Computed values

| Crystal | Space group | Method | Magnetic moment [μB/atom] |
|---|---|---|---|
| orthorhombic Ni₆Cu₅Al | Immm | r2SCAN meta-GGA | 0.00 |
| RbAg2ZnF8 | P-1 | r2SCAN meta-GGA | 0.08 |
| orthorhombic MgMnO₄ | C222₁ | r2SCAN+U | 0.17 |
| NiOBr | P4/nmm | r2SCAN+U+rVV10 | 0.00 |
| YSc3In4 | Pmma | r2SCAN meta-GGA | 0.00 |
| V2Pt3Zn | P4/mmm | r2SCAN meta-GGA | 0.00 |
| LiYb2IrO6 | P21/c | r2SCAN meta-GGA | 0.00 |
| orthorhombic NaAgUSe₃ | Cmcm | r2SCAN+rVV10 | 0.00 |